Calculated properties

Q: What does BEEF-vdW on rescaled rev-vdW-DF2 geometries give for fluorine ingress at the (100) face of rhodium (F_ads → F_sub for the weakest-bound of 6 adatoms per cell (10.4 atoms nm⁻²), minimum-energy sites, subsurface site taken within the first 2.15 Å, coadsorbates staying on the surface) (remark: not checked against measurements; the saddle leads to a state with another adatom moved)?
A: The overall barrier (without zero-point energy) is 2.32 eV.

Task: estimate the RPBE//r2SCAN+rVV10 result for the etch step *OH + *OH → *O + H2O(g) (H2O forming from OH and a neighbouring OH; once the site has reacted with 2 HF) on bare (-111) surface of monoclinic HfO2 (cell area 1.31 nm²) (remark: not checked against measurements; a better way to the gas may need less; a higher saddle may lie on the way; other bonds change too; the initial surface may have a lower form; the reference surface relaxed to a lower form; the saddle covers only a later part of the step).
Answer: overall barrier (largest rise from any state to a later one, desorption included) 2.08 eV

Task: estimate the r2SCAN+rVV10 result for the ligand transfer Cl* + H(Me2amd) → Me2amd* + HCl (Me2amd = N,N'-dimethylacetamidinate), which hands Me2amd to a top Co atom (originally bonded to 5 Cl) on (10-14) CoCl2 surface (cell area 1.49 nm²) (remark: this method missed its lab check on barriers; a lower path may exist; the product has a lower form; the saddle may be that of another motion).
Answer: overall barrier (largest rise from any state to a later one, desorption included) 2.23 eV

Q: What does r2SCAN+rVV10 on rescaled rev-vdW-DF2 geometries give for outward B diffusion at the (111) surface of ferromagnetic Ni (2.1 B nm⁻², initial state: lowest-energy site 2.15–4.3 Å deep, final state: lowest-energy site ≤ 2.15 Å deep) (remark: not checked against measurements)?
A: The overall barrier (without zero-point energy) is 1.59 eV.

Task: estimate the HSE06-D3(BJ)//r2SCAN+rVV10 result for the ligand transfer Cl* + Al(CH3)3 → CH3* + AlCl(CH3)2, which hands CH3 to a top Cu atom (originally bonded to 3 Cl) on (110) CuCl surface (cell area 1.60 nm²) (remark: r2SCAN+rVV10 missed its lab check on barriers; a more strongly bound state lies off this path; no saddle was found; the product has a lower form; the whole slab distorted, so it may not be the real surface).
Answer: overall barrier (largest rise from any state to a later one, desorption included) 1.93 eV

Task: estimate the RPBE//r2SCAN+rVV10 result for the ligand transfer F* + AlCl(CH3)2 → CH3* + AlFCl(CH3), which hands CH3 to a top Al atom (originally bonded to 2 O and 2 F; already with 2 CH3 in place of as many F) on fluorinated α-Al2O3(0001), with 10.2 F per nm² (1.37 nm² cell) (remark: r2SCAN+rVV10 missed its lab check on barriers; a lower path may exist; other bonds change too; the barrier may be largely the molecule's release from another site; the product has a lower form; the starting surface has a lower form).
Answer: overall barrier (largest rise from any state to a later one, desorption included) 4.05 eV

Q: What does HSE06-D3(BJ)//r2SCAN+rVV10 give for the reaction O-H* + InMe2(dmp) → O-InMe(dmp)* + CH4 (first ligand exchange; dmp = 3-dimethylaminopropyl) on α-cristobalite SiO2(101) with 4.9 single silanols per nm² (1.63 nm² cell) (remark: r2SCAN+rVV10 missed its lab check on barriers; includes a rearrangement after desorption)?
A: The overall barrier (largest rise from any state to a later one, desorption included) is 0.74 eV.

Task: estimate the BEEF-vdW on rescaled rev-vdW-DF2 geometries result for out-diffusion of hydrogen at the (10-10) face of ruthenium (14.4 H/nm² adlayer (10/cell), weakest-bound atom, 2.15–4.3 Å deep → subsurface ≤ 2.15 Å deep, most stable site of each range, rest on the surface) (remark: not checked against measurements).
Answer: overall barrier (without zero-point energy) 0.75 eV

Q: What does rev-vdW-DF2 give for migration of the F atom from a deeper site toward the Si-terminated (011) surface of PtSi (cell convention b < a < c, F, 1.3 nm⁻², most stable site with depth d ≤ 2.37 Å → most stable site on the surface) (remark: not checked against measurements; the saddle leads to a state with a displaced host atom)?
A: The overall barrier (without zero-point energy) is 1.11 eV, the zero-point correction to the barrier is -0.01 eV and the rate prefactor (300 °C) is 3.7e+12 s⁻¹.

Task: estimate the RPBE on rescaled rev-vdW-DF2 geometries result for F migration (inward) at NiAl(100) (Al termination) (F_ads → F_sub for the weakest-bound of 7 adatoms per cell (10.6 atoms nm⁻²), minimum-energy sites, subsurface site taken within the first 2.15 Å, coadsorbates staying on the surface) (remark: not checked against measurements; metastable, as a structure with a displaced host atom lies lower; a lower minimum on the outer side makes the barrier from there higher; the saddle leads to a state with a displaced host atom).
Answer: overall barrier (without zero-point energy) 2.09 eV

Q: What does rev-vdW-DF2//r2SCAN+rVV10 give for the etch step *Ga + *NH2 + HF(g) + H2O(g) → *Ga-F + H2O(g) + NH3(g) (HF turning NH2 into NH3, with H2O as the proton's relay) on GaN(10-10), with one NH2 on each top Ga and one H on each top N (0.99 nm² cell) (remark: not checked against measurements; a better way to the gas may need less)?
A: The overall barrier (largest rise from any state to a later one, desorption included) is 0.88 eV.

Task: estimate the HSE06-D3(BJ)//r2SCAN+rVV10 result for the etch step (*Ge)2(*GeH)GeH + F2(g) → (*Ge)2(*GeH)GeF + HF(g) (F2 replacing H) on H-terminated Ge(100)-(2×1) (one H per dimer atom) (in-plane cell area of 1.28 nm²) (remark: r2SCAN+rVV10 missed its lab check on barriers; a lower path may exist; for an etchant aimed at that atom, though a free one may go elsewhere; no saddle was found; the molecule's second half may instead land elsewhere or escape).
Answer: overall barrier (largest rise from any state to a later one, desorption included) 0.16 eV